Computed values

At the PBEsol level, the band of the Mo-Cl stretch of Cl bonded to Mo (one mode per cell) at the reacting site before the step O-H* + (O)2MoCl3* → (O)3MoCl2* + HCl (earlier: MoCl5 binds at O-H and loses Cl as HCl, then the grafted group loses Cl as HCl to another O-H) on amorphous SiO₂ surface model (OH coverage = 4.1 nm⁻²) (simulation cell of 1.5 nm²) (remark: one small patch, and a learned potential made the glass) shows a mean length of the stretching bonds of 2.237 Å.